Ag<sub>5</sub>Ga (010) (C2/m, #12) was studied in r²SCAN+rVV10, where its specific surface energy equals 1.28 J/m².
V<sub>6</sub>CoPd (111) (Pm-3, #200) was studied in r2SCAN, where its specific surface energy equals 2.76 J/m².
Within r2SCAN, the (001) surface of Ti5In2 (C2/m) is found to have a specific surface energy of 1.64 J/m².
Within r2SCAN, Ca<sub>16</sub>VSi<sub>7</sub>O<sub>32</sub> (001) (P1, #1) is found to have a specific surface energy of 1.01 J/m².
Within r2SCAN, NbMnGe (10-11) (P-62m, #189) is found to have a specific surface energy of 2.10 J/m².
ordered HgTe<sub>0.8</sub>S<sub>0.2</sub> (010) (Imm2, #44) was studied in r²SCAN+rVV10, where its specific surface energy equals 0.25 J/m².
Within r2SCAN, Ni<sub>3</sub>Si<sub>4</sub> (412) (Pnma, #62) (non-spin-polarized) is found to have a specific surface energy of 1.31 J/m².
kesterite Ag<sub>2</sub>ZnSnS<sub>4</sub> (103) was studied in r²SCAN+rVV10, where its specific surface energy equals 0.67 J/m².
ZrCoP (210) (Pnma, #62) (non-spin-polarized) was studied in r²SCAN+rVV10, where its specific surface energy equals 2.23 J/m².
LuSnSbO<sub>6</sub> (11-22) (P312, #149) was studied in r2SCAN, where its specific surface energy equals 1.35 J/m².
LaScAu (111) (P4/nmm, #129) was studied in r²SCAN+rVV10, where its specific surface energy equals 1.28 J/m².
NiCuAl (001) (Cmcm, #63) (non-spin-polarized) was studied in r2SCAN, where its specific surface energy equals 2.05 J/m².